Simulation summary

tetragonal CoNiCdGe(110) surface [P4mm], 4.0 Å film by MACE-MPA-0 (machine-learned potential) -> surface energy 0.90 J/m²
VO₂(R), (100) facet, 11.4 Å film by r²SCAN+rVV10 (remark: doubtful: it includes the strain energy of another functional's geometry) -> surface energy 1.00 J/m²
orthorhombic Ta₂O₅(010) surface [Cmmm], 19.7 Å film by AM05 -> surface energy 0.71 J/m²
orthorhombic PdNiGe₂(100) surface [Pmn2₁], 5.3 Å film by MACE-MPA-0 (machine-learned potential) -> surface energy 1.15 J/m²
monoclinic Si₂GeN₄(010) surface [P2₁/m], 7.4 Å film by LDA (remark: doubtful: it includes the strain energy of another functional's geometry) -> surface energy 2.83 J/m²
trigonal In₃PAs₂(112̄0) surface [P3m1], 8.5 Å film by PET-OMAD-S (machine-learned potential) -> surface energy 0.56 J/m²
WZ AlAs(101̄0) surface, 7.0 Å film by PBE -> surface energy 0.61 J/m²
monoclinic Co₂GeSi(001) surface [P2₁], 9.0 Å film by PBE (remark: doubtful: it includes the strain energy of another functional's geometry) -> surface energy 1.78 J/m²
rhombohedral RhCo(101̄0) surface [R3̄m], 4.6 Å film by PBE -> surface energy 2.19 J/m²
orthorhombic HfSiTe₄(110) surface [Cmc2₁], 7.6 Å film by LAK (remark: doubtful: it includes the strain energy of another functional's geometry) -> surface energy 0.54 J/m²
rhombohedral InGaNAs(112̄0) surface [R3m], 5.7 Å film by PET-MAD-S 1.6 (machine-learned potential) -> surface energy 0.80 J/m²
hexagonal VMoN₂(112̄0) surface [P6̄m2], 4.2 Å film by PBEsol -> surface energy 2.52 J/m²
SrAl2Si2 [P-3m1], (10-11) surface, 9.8 Å film by PBEsol (remark: doubtful: it includes the strain energy of another functional's geometry) -> surface energy 0.99 J/m²
monoclinic Y₂Sc₃N₅(100) surface [C2/m], 4.8 Å film by PBE -> surface energy 2.88 J/m²
In3Ga2As5 [Imm2], (100) surface, 6.3 Å film by PBEsol -> surface energy 0.62 J/m²
rhombohedral Mg₂CdZnO₄(112̄0) surface [R3m], 6.2 Å film by PBE -> surface energy 1.26 J/m²
rhombohedral RbAsF₆(112̄0) surface [R3̄], 3.8 Å film by LAK (remark: doubtful: it includes the strain energy of another functional's geometry) -> surface energy 0.18 J/m²
CaSr3 [Pm-3m], (111) surface, 3.4 Å film by PBE -> surface energy 0.38 J/m²
Zn2SeTe [R3m], (11-20) surface, 6.2 Å film by PBEsol -> surface energy 0.36 J/m²
monoclinic BaN₂(010) surface [C2/c], 8.7 Å film by PBE (remark: doubtful: it includes the strain energy of another functional's geometry) -> surface energy 0.56 J/m²
hexagonal HfWN₂(112̄0) surface [P6̄m2], 7.3 Å film by PBEsol -> surface energy 2.68 J/m²
trigonal PdNi₂(112̄0) surface [P3̄m1], 3.9 Å film by EAM (force field) -> surface energy 1.86 J/m²
half-Heusler TiNiSi(110) surface, 7.8 Å film by PBEsol -> surface energy 2.62 J/m²
hexagonal CdTe(101̄0) surface, 16.2 Å film by Stillinger-Weber (force field) -> surface energy 0.48 J/m²
fcc Ag(110) surface, 11.7 Å film by LDA (remark: doubtful: it includes the strain energy of another functional's geometry) -> surface energy 1.34 J/m² [measured: Ag (Fm-3m): mean surface energy = 1.13 J/m² (solid-vapor interface)]
trigonal InGaAlAs₃(112̄0) surface [P3m1], 6.2 Å film by PET-OMat-S (machine-learned potential) -> surface energy 0.55 J/m²
rhombohedral ScInO₃(0001) surface [R3̄], 14.4 Å film by LDA (remark: doubtful: it includes the strain energy of another functional's geometry) -> surface energy 1.46 J/m²
orthorhombic Ga₂BAsSb₂(100) surface [Imm2], 4.0 Å film by PBEsol -> surface energy 0.45 J/m²
monoclinic Ti₂SiGe(100) surface [C2/m], 6.5 Å film by WC (remark: doubtful: it includes the strain energy of another functional's geometry) -> surface energy 1.18 J/m²
monoclinic Ga₄GeS₈(110) surface [C2/m], 3.5 Å film by SevenNet-l3i5 (machine-learned potential) (remark: doubtful: the cells may differ in a second way, such as a distortion that only some of them made, so their differences needn't come from the stated change) -> surface energy 0.20 J/m²
rhombohedral GaAlO₃(0001) surface [R3̄], 8.9 Å film by MACE-MPA-0+D3(BJ) (machine-learned potential) -> surface energy 1.42 J/m²
orthorhombic MgCd₃HgTe₅(100) surface [Imm2], 4.7 Å film by PBE -> surface energy 0.17 J/m²